* Co₇Mo₄Ta₂ (R3m): r²SCAN (remark: doubtful) cell volume per atom 13.2 Å³/atom
* cubic SrHfO3 (Pm-3m), at 4 GPa: GGA-PBE (remark: doubtful) hole conductivity effective mass (directional harmonic mean) 1.243 m₀
* strontium hafnium sulfide (P3m1): GGA-PBE (remark: without LO-TO splitting) maximum zone-center phonon frequency (no LO-TO splitting) 348 cm-1
* Ti4In2CO (P-3m1), -0.5% biaxial strain in the (0001) plane: GGA-PBEsol a 3.076 Å, cell length c 13.91 Å, calculated density 6.541 g/cm³, avg. NN distance r_NN 2.307 Å, minimum first-shell coordination distance d_min of O 2.099 Å, distance from oxygen to the furthest atom in its first coordination sphere 2.099 Å
* Al₄CoCu₂Pt (Cmmm): r²SCAN cell volume per atom 12.9 Å³/atom
* tellurium-I, +2.4% uniaxial strain along [0001]: LDA (VWN) computed VBM–CBM gap 0.00 eV; vs experimental value: unstrained Te (P3121): band gap = 0.32 eV (300 K, direct)
* CuNi₂Sn (Amm2), at 6 GPa: GGA-PBEsol N(E) within ~0.2 eV of E_F 0.598 states/eV per atom
* Br₄CuKRb (I4̄m2): revPBE (remark: doubtful: it includes the strain energy of another functional's geometry) formation energy from the elements -1.02 eV atom⁻¹
* In3GaSe4 (P3m1), +1% biaxial strain in the (0001) plane: PET-OMAD-S+D3(BJ) (machine-learned potential) energy difference ΔE with respect to the unstrained lattice 1.402 meV per atom, average of the two in-plane principal stresses (tension taken as positive) 0.840 GPa
* LiRhPdBi (F-43m): GGA-PBE formation energy from the elements -0.29 eV atom⁻¹
* S₃TaTeTi (P3m1): PBE+D3(BJ) N(E) within ~0.2 eV of E_F 0.746 states/eV per atom
* Rb2ZnPtCl6 (P-3m1): SevenNet-l3i5 (machine-learned potential) second-order elastic constant C44 1.28 GPa, ν (Hill average) 0.374
* VMnP2S6 (C2): rVV10 mean distance between the manganese site and the 6 closest atoms 2.595 Å
* MnNaNiO₄ (Imma): PBE+U largest local spin magnetic moment μ_spin 3.180 Bohr magnetons
* CuPt-ordered GaAlAs2 (R3m): r²SCAN computed VBM–CBM gap 1.15 eV
* Ba₃O₂Se (P3̄m1): GGA-PBEsol elastic Debye temperature θ_D 256.1 K